| formula | space group | case | functional | remark | energy of substitution [eV] |
|---|---|---|---|---|---|
| ZnO | F-43m | H substituting for O, 1 in 16 | MACE-MPA-0+D3(BJ) (machine-learned potential) | - | 3.8 |
| CaMgSn6 | P4/mmm | Ta substituting for Ca, 1 in 4 | GGA-PBEsol | - | 2.9 |
| Mo3 S5 Se3 Ti1 | #156 | Te_Se center (site 3 of 3), 1-in-9 replacement | HSE06+D3(BJ) | doubtful: it includes the strain energy of another functional's geometry | 0.8 |
| La3Al4Ge2 | C2/m | Zn substituting for Ge, 1 in 6 | r²SCAN | - | 0.9 |
| Al12 Ga3 Zn1 | #123 | Cd_Al center (site 3 of 5), 1-in-24 replacement | GGA-PBEsol | - | 0.4 |
| Ca1 N1 Ni1 | #131 | Co_Ni center, 1-in-8 replacement | r²SCAN | - | 0.2 |
| Al1 Sn3 Zr5 | #193 | B_Al center, 1-in-4 replacement | r²SCAN | - | -0.3 |
| tetragonal GeO2 | - | Be_Ge center, 1-in-8 replacement | GGA-PBEsol | doubtful | 2.8 |